Simulation summary

When P-6m2 WC(10-10) on Fm-3m BaO(100) is calculated with r2SCAN+rVV10, the shortest distance across is 3.12 Å and the interface dipole is 2.07 eV.
We ran a dielectric-dependent hybrid+SOC on the KSbO₃/BiAlO₃ interface (substrate: LSAT(001)) (remark: this method failed a lab check: barrier for electrons) and found that its electron barrier from the first layer into the second is 1.925 eV.